formula  symmetry  functional  incompressibility [GPa]
orthorhombic GaBaAsO  Cmcm, orthorhombic  r2SCAN+rVV10  62